## aqueous etching reaction in which HF acts with H₃PO₄ to split the Si–N bond of SiF₃-N(SiH₃)₂ (a model cluster for Si3N4), 3 further explicit waters, etchant at 1 mol/L, its parts already together, an alternative to the lowest path found, associative path
r2SCAN-D4/SMD//B3LYP-D4 results
remark: this method missed its lab check; ωB97M-V's Si-N barriers are far below those from measured etch rates
largest free energy barrier at 25 °C measured from the reactants or any preceding minimum: 46.8 kJ/mol

## Pt (space group Fm-3m), V on Pt's site at the intrinsic stacking fault on (111)
r2SCAN meta-GGA results
remark: this method missed its lab check
Δγ per 1% of sites (dilute random solution estimate): -3.9 mJ/m²

## amorphous In-Ga-Zn oxide (In:Ga:Zn = 1:3:6), O atom (bonded to 1 In, 1 Ga and 2 Zn; 2.93 Å from the defect) at an O vacancy (charge +2; the missing O was bonded to 1 In, 2 Ga and 1 Zn; nearest metals Zn at 2.3 Å, In at 2.6 Å, Ga at 2.8 Å, Ga at 2.9 Å and Ga at 3.1 Å)
HSE06 on r2SCAN geometries results
remark: such values missed their lab check; a learned potential made the glass
electric quadrupole coupling constant C_Q of the O-17 nucleus: 2.05 MHz

## gas-phase dissociation MoMeF2⁺ → MoMeF⁺ + F
ωB97M-V//ωB97X-D3(BJ) results
remark: not checked against measurements
0 K dissociation energy: 4.91 eV

## polar orthorhombic (Pca21) HfO2 with Sc on 3.12% of the cation sites and Ta on 3.12% of the cation sites, stress-free, one quasi-random Hf30ScTaO64 cell
DFT-LDA results
remark: not checked against measurements
calculated E_gap (counting any defect levels): 3.71 eV

## Sc-doped, O-deficient Pca2_1 Hf₀.₅Zr₀.₅O₂ with Sc on 6.25% of cation sites and O vacancies on 1.56% (charge-compensating) plus 1.56% (uncompensated) of the O sites, stress-free, one quasi-random Hf15Zr15Sc2O62 cell, lowest unconstrained path found for polarization reversal in 32 formula units
HSE06 on r2SCAN+rVV10 geometries results
remark: not checked against measurements; its saddle is one of uniform reversal; a path that begins at a vacancy wasn't tried
polarization reversal barrier: 35.0 meV per formula unit

## Cu_5 on bare CoSi₂(111) terminated by a Si-Co-Si trilayer, lowest form found, unreacted with the surface
RPBE results
remark: the same calculation in r2SCAN+rVV10 missed its lab check; a larger cell may hold a lower, longer shape
cluster binding energy per atom vs. separated adatoms on the surface (positive = bound): -0.56 eV
adatom detachment energy (one atom, final state an isolated adatom): -0.90 eV
formation energy per atom relative to the bulk metal: -0.05 eV
E_b = (E_slab + n E_atom − E_cluster/slab)/n: 3.09 eV

## Rh interstitial in hydrogenated amorphous silicon nitride (a-SiN:H, 20 at.% H), mean over cells' lowest sites
HSE06 on r2SCAN geometries results
remark: not checked against measurements; the glass is a bond-switching model; the guest binds to a flaw of the glass in some cells
charge-state transition level (2+/+) referenced to the VBM: 0.75 eV

## (0001) surface of β-Si₃N₄ terminated by Cl (6.0 nm⁻²) and NH (6.0 nm⁻²), etch step (*N)2(*NH)SiCl + HF(g) + NH3(g) → (*N)2(*NH)SiF + HCl(g) + NH3(g) (HF replacing Cl, with NH3 as the proton's relay), 1.50 nm² cell
HSE06-D3(BJ)//r2SCAN+rVV10 results
remark: not checked against measurements
coadsorption energy E_coads of both reactant molecules (negative = bound): -0.86 eV
energy of reaction for infinitely separated reactants and products: -0.46 eV

## Cl on O's site in amorphous Ga2O3, at an O site originally bonded to Ga at 1.81 Å, Ga at 1.87 Å, Ga at 1.92 Å, Fermi level at the conduction band minimum, against ½Cl2 and ½O2
r2SCAN meta-GGA results
remark: a learned potential made the glass; not checked against measurements; one site in one model
E_form, charge state +1: 4.42 eV
E_form, charge state -1: 4.81 eV

## MoF₆ on unpassivated RuAl(110), coverage 1.00 per nm², intact
r2SCAN+rVV10 results
remark: partly dissociated, with a bond stretched by over 18%; at best metastable, as a reacted form is lower in r2SCAN+rVV10
adsorbate net charge from Bader analysis: -2.30 e
work function change upon adsorption: 0.91 eV

## pair of neutral P and Ir atoms in vacuum, lowest electronic state found, relative to the separate atoms
scalar-relativistic PBE0 results
remark: not checked against measurements; lacks spin-orbit coupling, which matters here
interatomic potential at 0.9 Å: 197.5 eV
interatomic potential at 1 Å: 121.0 eV
interatomic potential at 1.1 Å: 73.68 eV
interatomic potential at 1.2 Å: 43.92 eV
interatomic potential at 1.3 Å: 24.92 eV
interatomic potential at 1.4 Å: 12.91 eV